According to HSE, P substituting for Te (site 2 of 4) in orthorhombic ordered Cd₀.₆₂₅Hg₀.₃₇₅Se₀.₂₅Te₀.₇₅ (Pmm2) (1 in every 12 substituted) has a theoretical largest eigenvalue gap in the neighborhood of the Fermi level of 0.594 eV and a theoretical ε(lowest unoccupied) − ε(highest occupied) of 0.000 eV.
At the HSE level, a neutral As vacancy (site 5 of 6) in trigonal ordered Ga₀.₅Al₀.₅As (P3m1) (pure-element reservoirs, 48-atom supercell) (remark: doubtful: it includes the strain energy of another functional's geometry) shows an energy of formation of 4.3 eV.